{"compound": "gas-phase dissociative ionization e⁻ + ZnEt(SiMe3) → ZnEt + SiMe3⁺ + 2 e⁻", "method": "r2SCAN-D4//ωB97X-D3(BJ)", "remark": "not checked against measurements", "0 K thermochemical threshold energy [eV]": 8.93}
{"compound": "gas-phase dissociative ionization e⁻ + BBr3(py) → BBr2(py) + Br⁺ + 2 e⁻", "system": "py: pyridine", "method": "PBE0-D3(BJ)//ωB97X-D3(BJ)", "remark": "not checked against measurements", "0 K thermochemical threshold energy [eV]": 14.66}
{"compound": "the gas-phase dissociation GeF4 → GeF3 + F", "method": "B2GP-PLYP-D3(BJ)//ωB97X-D3(BJ)", "remark": "not checked against measurements", "bond dissociation energy D_0 [eV]": 5.28}
{"compound": "titanium aluminide", "space_group": "P4/mmm", "system": "free-standing (001) nanofilm (thickness 3.05 nm), indices of the four-atom cell, 15 atomic layers, both faces Al-terminated", "method": "PBEsol on rescaled r2SCAN geometries", "remark": "not checked against measurements", "energy per atom relative to the bulk crystal at 0 K (excess atoms referenced to Al metal) [eV per atom]": 0.091, "surface energy per nominal area at 0 K (excess atoms referenced to Al metal) [J m⁻²]": 1.40}
{"compound": "zinc oxide", "system": "native O interstitial (O_{i}), charge 0, C1 but nearly Cs symmetry, local vibrational mode: the 4th highest of 4, in a phonon gap", "method": "r2SCAN", "fractional contribution of the defect's oxygen atom to the kinetic energy of the mode": 0.28, "squared amplitude of the normalized mass-weighted eigenvector on one O atom at a distance of 1.47 Å from the defect O": 0.23, "greater of the fractional contributions to the mode kinetic energy from the 2 Zn neighbours 1.94 Å away from the O of the defect": 0.09, "fractional contribution of a nearby zinc atom to the kinetic energy of the mode (greater of 2 such contributions)": 0.09, "lesser of the fractional contributions to the mode kinetic energy from the 2 Zn neighbours 1.94 Å away from the O of the defect": 0.09, "mode kinetic energy fraction on the smaller contributor of 2 nearby Zn atoms": 0.08}
{"compound": "TiN(100) (clean surface)", "system": "F atom (bonded to Ti of the surface) of the adsorbed product of the step MoF6 → MoF5* + F*, coverage 0.86 per nm²", "method": "r2SCAN ΔSCF on r2SCAN+rVV10 geometries", "remark": "its lab check passed, but had no case like this; the program warned about the relaxation's electronic state; may be in another magnetic state; the product may have lower forms; may include a change of magnetic state", "F 1s XPS peak position on a Fermi-referenced binding-energy scale calibrated with one measured line [eV]": 683.15}
{"compound": "hydrogenated a-SiC containing 42 atom % H (Si40C44H60 supercell)", "system": "reaction Si-C + H2O → Si-OH + H-C of one molecule with one Si-C bond, at one 1.91 Å bond picked for a low product, with the attacked Si bonded to 1 H and 3 C, and the leaving C to 1 H and 3 Si at angles of 101°, 103° and 131° to the bond", "method": "r2SCAN on r2SCAN+rVV10 geometries", "remark": "the same calculation in r2SCAN+rVV10 missed its lab check on reaction energies; the glass is a bond-switching model", "ΔEr with respect to the isolated gas molecule and the empty glass host (exothermic if < 0) [eV]": -1.51}
{"compound": "gas-phase reaction CoCp2 + H2 → CoCpH + CpH", "method": "ωB97M-V//PBE0-D3(BJ)", "remark": "not checked against measurements; a ground state's spin is unsure; the products need a change of spin; oxidative addition wasn't searched", "HTS − ΣH(separated reactants) at 298 K, one step [kJ mol⁻¹]": 153.5, "ΔG^‡ at 298 K, 1 bar for one step, referenced to isolated reactants [kJ mol⁻¹]": 185, "ΔG^‡ at 500 K, 1 bar for one step, referenced to isolated reactants [kJ mol⁻¹]": 207, "ΔG^‡ at 700 K, 1 bar for one step, referenced to isolated reactants [kJ mol⁻¹]": 231}
{"compound": "cobalt", "space_group": "P6_3/mmc", "system": "free-standing (0001) nanofilm (thickness 1.39 nm), 7 atomic layers, 300 K, current along [11-20]", "method": "r2SCAN on rescaled PBEsol geometries", "remark": "not checked against measurements", "ballistic electrical conductance per unit transverse length [G₀/nm]": 20.1, "G_ballistic/A [×10¹⁵ S/m²]": 1.11, "(G_bal/A)/(G_bal/A)_bulk": 1.05, "conductivity ratio σ/σ_bulk assuming equal, constant relaxation times": 1.10, "ratio of majority-spin to total ballistic conductance [%]": 51}
{"compound": "bond scission of adsorbed CF2O that gives CF2* and O* on copper (111)", "method": "harmonic transition-state theory on rev-vdW-DF2", "remark": "this method missed its lab check on barriers", "base-10 logarithm of the forward reaction rate constant in s⁻¹ at 200 °C": -4.6, "base-10 logarithm of the forward reaction rate constant in s⁻¹ at 300 °C": -2.0, "base-10 logarithm of the forward reaction rate constant in s⁻¹ at 400 °C": -0.1, "log10 of the site-normalized backward rate constant in s⁻¹ at unit coverages, 300 °C": 10.6, "log10 of the reaction probability per gas-surface collision at 300 °C": -15.6}
{"compound": "gaseous RuOBr2", "system": "name: dibromooxoruthenium", "method": "ωB97M-V without VV10//ωB97X-D3(BJ)", "remark": "a ground state's spin is unsure", "permanent dipole moment (PDM) [D]": 0.80}
{"compound": "Hf0.5Zr0.5O2 in the tetragonal P42/nmc phase with 6.25% indium and 6.25% tantalum substitution on the cation sublattice", "system": "stress-free, one quasi-random Hf14Zr14In2Ta2O64 cell", "method": "r2SCAN+rVV10", "In effective coordination number": 5.8, "mean interatomic distance from In to its bonded neighbors [Å]": 2.167, "Hf effective coordination number": 6.4, "mean interatomic distance from Hf to its bonded neighbors [Å]": 2.129, "Zr effective coordination number": 6.5, "mean interatomic distance from Zr to its bonded neighbors [Å]": 2.146}